{"compound": "AuAgRh2Hf8", "space_group": "I4/mmm", "method": "DFT-HSE06", "formation enthalpy [eV per atom]": -0.50}
{"compound": "CuHf3Mg2", "space_group": "P4/mmm", "method": "DFT-r2SCAN", "formation enthalpy [eV per atom]": 0.12}
{"compound": "Rh4ZrMg3", "space_group": "R-3m", "method": "DFT-HSE06", "remark": "doubtful: it includes the strain energy of another functional's geometry", "formation enthalpy [eV per atom]": -0.86}
{"compound": "ZrPtSe2Te2", "space_group": "P3m1", "method": "PET-OMat-S (machine-learned potential)", "remark": "doubtful: it includes the strain energy of another functional's geometry", "formation enthalpy [eV per atom]": -0.75}
{"compound": "In2Ag2MgLa", "space_group": "P-3m1", "method": "SG4", "formation enthalpy [eV per atom]": -0.33}
{"compound": "SnInPd", "space_group": "P6_3mc", "method": "PET-OMat-S (machine-learned potential)", "formation enthalpy [eV per atom]": -0.31}
{"compound": "ScLaC", "space_group": "Pmmn", "method": "rev-vdW-DF2", "remark": "doubtful: it includes the strain energy of another functional's geometry", "formation enthalpy [eV per atom]": -0.32}
{"compound": "ordered Cd0.2Zn0.8O", "space_group": "I4/mmm", "method": "OFR2", "remark": "doubtful: it includes the strain energy of another functional's geometry", "formation enthalpy [eV per atom]": -1.29}